{"formula": "(11-20) Y2ScInN4 surface", "sg": "R-3m, No. 166", "case": "6.7 Å film", "xc": "PET-OMAD-S (machine-learned potential)", "surface energy σ [J m-2]": 2.01}
{"formula": "(11-20) InGa3As2Sb2 surface", "sg": "P3m1, No. 156", "case": "10.7 Å film", "xc": "PBE", "CBM depth below vacuum [eV]": 4.13}
{"formula": "CdZn5S3Se3", "sg": "P3m1", "case": "neutral Zn vacancy (site 3 of 5), 36-atom cell, from the pure elements", "xc": "r2SCAN", "ΔEf [eV]": 4.34}
{"formula": "(001) rutile TiO2 surface", "case": "8.8 Å film", "xc": "PBEsol", "CBM depth below vacuum [eV]": 3.88, "experiment": "TiO2 (rutile, P42/mnm): electron affinity = 4 eV (single crystal, derived from Au barrier height, assuming effective mass 9 m0, Au Schottky barrier)"}